{"formula": "Np2Ir3Zn", "sg": "R-3m", "xc": "r²SCAN", "imaginary part of the dielectric constant due to interband transitions at 0.5 eV": 97, "imaginary part of the dielectric constant due to interband transitions at 0.75 eV": 57, "imaginary part of the dielectric constant due to interband transitions at 1 eV": 47, "imaginary part of the dielectric constant due to interband transitions at 1.25 eV": 40, "imaginary part of the dielectric constant due to interband transitions at 1.5 eV": 35, "imaginary part of the dielectric constant due to interband transitions at 2 eV": 25}